Calculated properties

interstitial O near the interface of amorphous Al2O3 on amorphous SiO2, 5.5 Å into the amorphous SiO2 from interface 1, bonded to 2 Si at charge +1, bonded to 2 Si at charge -2 by hybrid DFT (HSE06) (remark: one site in one model; shallow levels aren't counted; includes a wider rearrangement of the stack; the defect moves or rebonds away from this site; its depth differs with its charge) -> stable defect charge at E_F − E_V = 0, with E_V that of a-Al2O3 1 e, q(E_F = E_CBM), a-Al2O3 -2 e